First-principles data

1. NaTePO5 (P-1): HSE06 formation energy -1.90 eV per atom